r²SCAN+U run on LaMo3(BO3)4 (space group R32) finished: 2p orbital population per B atom (occupied states) = 1.0, VBM-referenced center of mass of the occupied B 2p partial DOS = -5.78 eV, 2p orbital population per O atom (occupied states) = 4.9, VBM-referenced center of mass of the occupied O 2p partial DOS = -4.15 eV
r2SCAN meta-GGA run on TaWAl2 (space group Pm) finished: incompressibility = 184 GPa